We ran ωB97X-D3(BJ) on the reactant complex of the gas-phase ligand exchange AlH(CH3)2 + Si(CH3)3(N(CH3)2) → Al(N(CH3)2)(CH3)2 + SiH(CH3)3 (S = 0) and found that its separation of the silicon and hydrogen atoms between which the reaction forms a bond is 3.15 Å and its Mayer bond order of the Si–H bond formed in the reaction is 0.03.
When an added Ir atom in a-Zr2Al2O7 (charge state q = 0, arithmetic mean over cells) is calculated with r²SCAN (remark: a learned potential made the glass), the QTAIM charge of Ir at the transition state of migration is -0.12 e, the total magnetic moment at the transition state of migration is 1 Bohr magnetons, the distance between Ir and the closest neighboring atom in the activated state of migration is 2.00 Å and the strain energy of the amorphous host at the migration saddle point is 1.98 eV.
We ran r²SCAN on PdSi (Pnma, orthorhombic) (structure type MnP, lattice parameters b < a < c, [010] tensile test under uniaxial stress conditions) (remark: not checked against measurements; in r2SCAN an instability sets in before the peak) and found that its engineering tensile strain at peak stress is 20 %.
We ran binary-encounter-Bethe (BEB) theory on G0W0 levels//ωB97X-D3(BJ) on gaseous MgCp(SiMe3) (name: (cyclopentadienyl)(trimethylsilyl)magnesium) (remark: this method missed its lab check) and found that its maximum total electron-impact ionization cross section is 29.0 Å².
When an O atom (bonded to 1 Ga and 2 Zn; 3.95 Å from the defect) at an O vacancy (charge +2; the missing O was bonded to 1 Ga and 3 Zn; nearest metals Zn at 2.2 Å, Ga at 2.3 Å, Zn at 2.5 Å, Zn at 2.6 Å and Ga at 3.1 Å) in amorphous In-Ga-Zn oxide (In:Ga:Zn = 1:3:6) is calculated with r²SCAN (remark: not checked against measurements; a learned potential made the glass; includes a lasting rearrangement of the glass; without the cell's charged background, about 0.2 eV higher per unit of positive charge; with the core hole its sign may differ), the initial-state chemical shift of the O 1s binding energy from its mean in the defect-free film is -0.37 eV and the initial-state O 1s core-level binding energy shift relative to the same atom in the defect-free structure is -0.42 eV.
We ran ωB97M-V//r2SCAN+rVV10 on GaEt3 adsorbed on bare AlN(10-10) (coverage 1.08 per nm², reacted: split into GaC4H10 (on Al and N) and C2H5 (on Al), 1 Ga-C bond opened) (remark: not checked against measurements; other products may be lower) and found that its ΔE_ads, reactive, from the gas phase (exothermic < 0) is -3.28 eV.
When an O atom (neighbours Ga at 1.83 Å (which has 4 O), Ga at 1.88 Å (4 O), Ga at 1.92 Å (4 O); 2.42 Å from the defect) at an O vacancy (charge +2; the missing O was bonded to 3 Ga; nearest metals Ga at 2.2 Å, Ga at 2.6 Å, Ga at 2.9 Å, Ga at 3.1 Å and Ga at 3.1 Å) in amorphous In-Ga oxide (In:Ga = 1:5) (1 eV broadening, energy scale calibrated to ZnO's measured peak) is calculated with LAK with a full core hole on r2SCAN geometries (remark: not checked against measurements; a learned potential made the glass), the O K-edge absorption cross section at the 1st of 2 peaks is 1.25 Mb and the maximum cross-section σ_max of O K-edge absorption peak 2 of 2 is 0.35 Mb.
When O-site N complexed with added H near the boundary between amorphous Al2O3 and the (001) face of bixbyite In2O3 (in the bixbyite In2O3 region, d = 2.5 Å from interface 1) is calculated with r²SCAN (remark: one site in one model; the passivant doesn't stay bonded at the defect; includes a wider rearrangement of the stack; an unsure charge correction; its depth differs with its charge; the same calculation in HSE06 missed its lab check), the (+5/0) charge-transition level measured from the valence-band top of bixbyite In2O3 is 0.84 eV.
We ran PBE0-D3(BJ)/SMD//B3LYP-D4 on the aqueous cleavage of the B-O bond of BF2-OSi(OH)3 (a cluster model of borosilicate glass) by F⁻ (3 further explicit waters, etchant at 1 mol/L, associative path) (remark: this method missed its lab check) and found that its free energy ΔG of the reaction intermediate referenced to infinitely separated reactants (adduct, 25 °C) is -50.8 kJ/mol.
When a Pt interstitial defect (Pt_i) in cubic AsB (F-43m, cubic) is calculated with HSE (remark: a lower state may be missing; unreliable, as a larger cell changes the relaxation energy greatly; this method missed its lab check on levels), the relaxation energy for electron capture in charge state +1 is 0.32 eV and the ⟨ħω⟩ (e⁻ capture, initial q = +1) is 34 meV.
When the band of the umbrella of CH3 bonded to Si (3 modes per cell) at the reacting site after the step SiMe3(NMe2) → SiMe3* + NMe2* on Cu(111) with no preadsorbed species (slab model with a cell area of 0.9 nm²) is calculated with r2SCAN+rVV10 (remark: not checked against measurements; the product may have lower forms), the per-cell infrared absorption intensity for light polarized normal to the surface is 1.1 km/mol.
We ran r²SCAN on a Ga atom (bonded to 4 O and 1 H; to 4 O without the defect; 2.12 Å from the defect) at interstitial H (charge -1; as H on metal; nearest metals Ga at 1.6 Å, Ga at 2.1 Å, In at 3.1 Å, Ga at 3.3 Å and Ga at 3.4 Å) in amorphous In-Ga-Zn oxide (In:Ga:Zn = 1:4:1) (remark: such values missed their lab check; a learned potential made the glass; usually not the lowest form at this charge; includes a lasting rearrangement of the glass) and found that its ⁷¹Ga quadrupole coupling constant (C_Q) is 24.0 MHz and its asymmetry parameter η of the electric field gradient tensor is 0.17.
When a single Si adatom on Pd(111) is calculated with transition-state theory on PBEsol (remark: the same calculation in r2SCAN+rVV10 missed its lab check on barriers), the hopping rate per path in the easiest direction at 25 °C is 2.9e+08 s⁻¹, the hopping rate per path in the easiest direction at 100 °C is 2.1e+09 s⁻¹, the hopping rate per path in the easiest direction at 250 °C is 2e+10 s⁻¹ and the hopping rate per path in the easiest direction at 400 °C is 6.9e+10 s⁻¹.
When P42/nmc tetragonal Hf0.75Zr0.25O2, Gd on 6.25% of cation sites, compensating O vacancies on 1.56% of O sites (unstressed, disorder represented by a single Hf23Zr7Gd2O63 quasirandom cell) is calculated with GGA-PBEsol (remark: not checked against measurements), the minimum pseudocubic lattice parameter is 5.070 Å, the intermediate axis length of the pseudocubic unit cell is 5.086 Å and the longest edge of the pseudocubic cell is 5.152 Å.
We ran r²SCAN on Ge on Si's site at the perfect screw dislocation in Si (Fd-3m) (Burgers vector 1/2⟨110⟩, line along ⟨110⟩, core structure: glide set, reconstructed with a double period, one defect per 15.4 Å of line) (remark: this method missed its lab check) and found that its Eb to the dislocation (Eb > 0 attractive), EF − E_VBM = 0.21 eV is 0.06 eV and its Eb to the dislocation (Eb > 0 attractive), EF − E_VBM = 0.57 eV is 0.06 eV.
When the reaction SiH3Cl* → SiH2Cl* + H* on Si-terminated TaSi2(10-12) precovered with 3.9 N(CH3)2 per nm² (1.53 nm² cell) is calculated with RPBE//rev-vdW-DF2 (remark: not checked against measurements; a pose with a barely broken bond is lower; an adsorbed state may be short-lived; the surface itself rearranges; the layer rearranges into a higher form than its reference, and a lower one may exist), the energy of reaction with all species adsorbed separately is 0.17 eV.